Computed values

Task: estimate the RPBE on rescaled rev-vdW-DF2 geometries result for the As_Sc defect 0.2 Å beneath the Al/Sc-terminated (111) surface of Al3Sc (arsenic relaxes away from the ideal site) (remark: the same calculation in rev-vdW-DF2 missed its lab check on pure metals).
Answer: energy change on replacing one scandium atom with arsenic drawn from gaseous AsH3 less 3/2 H2, the removed atom going to solid scandium 1.25 eV and energy of segregation from the corresponding site 4.9 Å deep to this site (negative if favorable) -1.21 eV

Task: estimate the r2SCAN ΔSCF on r2SCAN+rVV10 geometries result for a Si atom (in SiH; bonded to H, and to 3 O of the surface) of reacted SiH2I2 (split into SiH (on O), H (on Al) and 2 × I (on Al)) on bare, unpassivated (0001) surface of the α polymorph of Al2O3 (θ = 0.73 nm⁻²) (remark: its lab check passed, but had no case like this; other products may be lower).
Answer: Si 2p3/2 core ionization energy (relative to the vacuum level of the surface with no adsorbate, calibrated using one experimental peak) 106.66 eV

Task: estimate the transition-state theory on optB88-vdW//r2SCAN+rVV10 (no better than guessing on published processes) result for the initial uptake of pentakis(dimethylamido)tantalum after the inhibitor (dimethylamino)trimethylsilane (100 Pa; a layer with a one-molecule gap in each cell wherever it stays) on bare Cu(111) as against amorphous SiO2 with 4.1 × 10¹⁴ OH/cm² (at 10 Pa precursor) (remark: r2SCAN+rVV10 missed its lab check on sticking probabilities; first steps on ideal surfaces, not a film's selectivity; one patch of a glass that a learned potential made; the slab has a lower form; this approach missed its lab check on selectivity; uptake on Cu(111) may be too high; uptake on SiO2 may be too high).
Answer: log10 of the uptake rate ratio of Cu(111) to SiO2 at 150 °C 5.4 and log10 of the uptake rate ratio of Cu(111) to SiO2 at 250 °C 5.9

Task: estimate the r2SCAN molecular dynamics result for one impact of a neutral 25 eV H atom on single-layer MoS2 (incident along the normal, aimed at a point 0.1 Å from the highest Mo atom, on a line that passes 1.77 Å from S at the top and 1.80 Å from S at the top, slab at 0 K, depths below the host's highest atom, negative above it) (remark: one trajectory, not a mean).
Answer: depth coordinate of the projectile at time 5.2 fs 0.77 Å, depth coordinate of the projectile at time 6.3 fs 0.26 Å, depth coordinate of the projectile at time 7.3 fs -0.34 Å, depth coordinate of the projectile at time 8.2 fs -0.95 Å, depth coordinate of the projectile at time 10 fs -2.15 Å and depth coordinate of the projectile at time 11 fs -2.75 Å